Formula  Space group  Functional  Result
FrFeF3  C2/m  r2SCAN+U  avg. Bader charge (Fr) 0.94 e; avg. Bader charge (Fe) 1.57 e; avg. Bader charge (F) -0.84 e
Ce2YbPdPt2Sn3  Amm2  r2SCAN  ρλ figure of merit along the worst transport axis 53.1 ×10⁻¹⁶ Ω m²
BaLa2Fe2O7  I4/mmm  r2SCAN+U  valence-band separation E_v1 − E_v2 within the VBM spin channel 0.00 eV
Ba3Y2UO9  P-3m1  r2SCAN  m_h* (ab plane) 1.6 m_e; c-axis hole mass m_h,c 2.5 m_e
Ti5Si3O  P63/mcm  r2SCAN  avg. Bader charge (Ti) 1.29 e; avg. Bader charge (Si) -1.68 e; avg. Bader charge (O) -1.41 e
AgCrHfS4  P2/m  r2SCAN  magnitude of m_s(Cr) with SOC 2.78 μ_B
LaFeNiSi2  I-4m2  r2SCAN  La 5d partial density of states at the Fermi level per eV per La atom 0.75; La 4f partial density of states at the Fermi level per eV per La atom 0.071; Fe 3d partial density of states at the Fermi level per eV per Fe atom 1.40; Ni 3d partial density of states at the Fermi level per eV per Ni atom 0.63; Si 3p partial density of states at the Fermi level per eV per Si atom 0.34
YMgZn2Ga2  P-3m1  r2SCAN  ε_1 at 633 nm 5.4; optical dielectric constant (imaginary part, 633 nm) 24
CoMn5Se12  C2/m  HSE06  calculated band gap 0.00 eV
C13H13N3O2  P21  r2SCAN+rVV10  atomic volume 9.2 Å3/atom
LiP7  I41/acd  r2SCAN  splitting of the top two valence bands 0.00 eV
Na2LiHgCl5  Cmc21  r2SCAN+rVV10  V_zz(Li) 0.074 ×10²¹ V/m²; EFG asymmetry (Li) 0.93; Li quadrupolar coupling magnitude 0.072 MHz; highest NQR transition frequency for Li 0.041 MHz
NaTcH2Cl8  C2/m  HSE06  calculated band gap 0.59 eV
9R metallic lithium  R-3m  r2SCAN  interband ε_2 at 3 eV 0.21; interband ε_2 at 5 eV 0.57
RbNa2CrF8  P-1  r2SCAN+U  heat of formation -2.69 eV/atom
CsZnAlAs2  Cmme  r2SCAN+rVV10  average volume of cesium atoms by Bader partitioning 37.5 Å3; average volume of zinc atoms by Bader partitioning 19.2 Å3; average volume of aluminum atoms by Bader partitioning 7.6 Å3; average volume of arsenic atoms by Bader partitioning 38.1 Å3